{"compound": "Cl substituting for Al at the Σ9 (221)[1-10] symmetric tilt grain boundary in CsCl-type NiAl", "system": "one solute atom per 0.74 nm²", "method": "r²SCAN", "remark": "not checked against measurements", "energy change on moving the solute from a substitutional site in bulk NiAl to the most stable segregation site [eV]": -1.73}